Simulation summary

PET-OMAD-S (machine-learned potential) predicts that orthorhombic ordered Ta0.5Nb0.5P [#25] (ordering with Pmm2 symmetry, 38% of pairs unlike) has a total energy minus that of the Pmm2 configuration in which 25% of pairs are unlike of -0.734 meV/atom.